Computed values

## single Ni adatom on Ag(111) with both in-plane lattice constants reduced by 3%
r2SCAN+rVV10 results
distance to the closest Ag atom at the energetically most favorable site: 2.54 Å
height h at the preferred adsorption site, above the top atom of the clean surface: 1.92 Å
Bader charge in the ground-state adsorption site: 0.14 e
magnitude of the Hirshfeld atomic spin population N↑ − N↓ of the adatom at the minimum-energy site: 1.10 μ_B
hcp versus fcc hollow energy difference, hcp minus fcc: 0.006 eV